Within r2SCAN+rVV10, a full inhibitor layer of ethanol (bound by EtOH + OH* → C2H5O* + H2O) on hydroxylated monoclinic ZrO2(-111), with 4.5 bridging OH per nm² (1.33 nm² cell, 4.5 molecules per nm²) is found to have a mean O-Zr bond length to the surface of 2.23 angstrom, a mean Q<sub>Bader</sub> of a molecule's largest adsorbed fragment of -0.69 e and an inhibitor-induced change in the dipole moment of the cell, relative to the uninhibited surface, positive if its positive end points away from the surface of 0.35 e Å.